First-principles data

formula  space group  method  result
Ta3Nb2W3  Immm, no. 71  r2SCAN meta-GGA  occupation n_5d per Ta atom 4.0; band center ε_5d − E_F of occupied Ta states -1.99 eV; occupation n_4d per Nb atom 4.3; band center ε_4d − E_F of occupied Nb states -1.92 eV; occupation n_5d per W atom 4.9; band center ε_5d − E_F of occupied W states -2.09 eV
Ni5InSi  P4/mmm  r2SCAN meta-GGA  occupation n_3p per Si atom 3.2; band center ε_3p − E_F of occupied Si states -4.11 eV